4H-silicon carbide (P63mc, No. 186), H–C defect pair (H_i–C_Si), Si(k) site, total magnetization 1 μ_B (q = 0) and 0 μ_B (q = -1) by hybrid DFT (HSE06) → total mass-weighted distortion ΔQ (0/-1) 1.06 amu^½ Å, maximum displacement of any atom between the q = 0 and q = -1 geometries 0.35 Å
a-SiO2 (1.4 free OH nm⁻²), etch step (*O)3SiF + HF(g) + H2O(g) → (*O)2SiF2 + *OH + H2O(g) (HF breaking the Si-O back bond, with H2O as the proton's relay), at the silicon atom that originally has one 1.58 Å Si-F bond and 1.62, 1.64 and 1.66 Å Si-O bonds, losing the 1.66 Å bond, 1.45 nm² per cell by HSE06-D3(BJ)//r2SCAN+rVV10 with a ωB97M-V cluster correction (remark: not checked against measurements; one patch of a glass that a learned potential made; one site of one small amorphous model; other bonds change too; the surface is metastable, as it has a lower form) → overall reaction energy (isolated reactants to isolated products) -1.89 eV, energy required to desorb the volatile reaction product 0.47 eV